formula & symmetry & system & method & remark & result \\
\hline
rhombohedral LaAlO$_3$ & R$\bar{3}$c & interstitial S ($\mathrm{S_{i}}$), in the lowest form on its migration path & DFT (r2SCAN) & rough, as the host's stress is far from linear; a rival form or path lies close; not checked against measurements & P$_{min}$ (q = +2, E$_F$ at VBM), lowest principal value of the elastic dipole tensor P$_{ij}$ (P > 0 for expansion) 20.8 eV; intermediate principal component of the defect elastic dipole in charge state +2, Fermi energy at the valence-band maximum, positive for a defect that expands the host 22.2 eV; highest principal component of the elastic dipole tensor, P$_{max}$ (charge state +2, Fermi level at the valence band maximum, positive for expansion of the host) 39.3 eV \\
MgO & - & defect pair of a N atom occupying an O lattice site and a Ga atom occupying a Mg lattice site ($\mathrm{N_{O}}$–$\mathrm{Ga_{Mg}}$), in its lowest form at each charge & hybrid DFT (HSE06) & not checked against measurements & lowest principal value of the force dipole tensor at defect charge q = 0 (positive when it dilates the crystal) 0.6 eV; intermediate principal elastic dipole component, charge 0 (sign convention: positive = expansive) 2.5 eV; P$_1$ in the 0 charge state (elastic dipole principal values ordered P$_1$ ≥ P$_2$ ≥ P$_3$, positive for dilatation of the crystal) 2.5 eV \\
hafnon (HfSiO$_4$) & - & defect pair of a Ti atom occupying a Hf lattice site and a La atom occupying a Hf lattice site ($\mathrm{Ti_{Hf}}$–$\mathrm{La_{Hf}}$), in its lowest form at each charge & DFT (r2SCAN) & not checked against measurements & P$_{min}$ (q = -1, E$_F$ at VBM), lowest principal value of the elastic dipole tensor P$_{ij}$ (P > 0 for expansion) 16.8 eV; intermediate principal component of the defect elastic dipole in charge state -1, Fermi energy at the valence-band maximum, positive for a defect that expands the host 17.0 eV; highest principal component of the elastic dipole tensor, P$_{max}$ (charge state -1, Fermi level at the valence band maximum, positive for expansion of the host) 20.5 eV \\
beta-Ga2O3 & C2/m & Fe on Ga's site next to interstitial H, in its lowest form at each charge & DFT (r2SCAN) & the supercell may bias an open shell's anisotropy; not checked against measurements & P$_{min}$ (q = +1, E$_F$ at VBM), lowest principal value of the elastic dipole tensor P$_{ij}$ (P > 0 for expansion) 4.3 eV; intermediate principal component of the defect elastic dipole in charge state +1, Fermi energy at the valence-band maximum, positive for a defect that expands the host 4.8 eV; highest principal component of the elastic dipole tensor, P$_{max}$ (charge state +1, Fermi level at the valence band maximum, positive for expansion of the host) 6.0 eV \\
wurtzite AlN & P63mc & C on N's site next to Mg on Al's site, in its lowest form at each charge & DFT (r2SCAN) & the pair may not be bound; not checked against measurements & P$_{min}$ (q = -2, E$_F$ at VBM), lowest principal value of the elastic dipole tensor P$_{ij}$ (P > 0 for expansion) -4.3 eV; intermediate principal component of the defect elastic dipole in charge state -2, Fermi energy at the valence-band maximum, positive for a defect that expands the host 22.4 eV; highest principal component of the elastic dipole tensor, P$_{max}$ (charge state -2, Fermi level at the valence band maximum, positive for expansion of the host) 22.4 eV \\
cubic ZnS & - & defect pair of a Na atom occupying a Zn lattice site and a Na atom occupying a Zn lattice site ($\mathrm{Na_{Zn}}$–$\mathrm{Na_{Zn}}$), in its lowest form at each charge & DFT (r2SCAN) & not checked against measurements & lowest principal value of the force dipole tensor at defect charge q = 0 (positive when it dilates the crystal) 3.4 eV; intermediate principal elastic dipole component, charge 0 (sign convention: positive = expansive) 13.3 eV; P$_1$ in the 0 charge state (elastic dipole principal values ordered P$_1$ ≥ P$_2$ ≥ P$_3$, positive for dilatation of the crystal) 14.8 eV \\
monoclinic HfO$_2$ & P2$_1$/c & defect pair of interstitial Li and a Ba atom occupying a Hf lattice site ($\mathrm{Li_{i}}$–$\mathrm{Ba_{Hf}}$), in its lowest form at each charge & DD-r²SCAN & not checked against measurements & P$_{min}$ (q = -1, E$_F$ at VBM), lowest principal value of the elastic dipole tensor P$_{ij}$ (P > 0 for expansion) 27.7 eV; intermediate principal component of the defect elastic dipole in charge state -1, Fermi energy at the valence-band maximum, positive for a defect that expands the host 34.1 eV; highest principal component of the elastic dipole tensor, P$_{max}$ (charge state -1, Fermi level at the valence band maximum, positive for expansion of the host) 41.8 eV \\
Si & - & defect pair of a vacancy and a Te substitutional ($\mathrm{Va_{Si}}$–$\mathrm{Te_{Si}}$), in its lowest form at each charge & hybrid DFT (HSE06) & the spin is unsure & lowest principal value of the force dipole tensor at defect charge q = 0 (positive when it dilates the crystal) -4.5 eV; intermediate principal elastic dipole component, charge 0 (sign convention: positive = expansive) -4.5 eV; P$_1$ in the 0 charge state (elastic dipole principal values ordered P$_1$ ≥ P$_2$ ≥ P$_3$, positive for dilatation of the crystal) 1.5 eV \\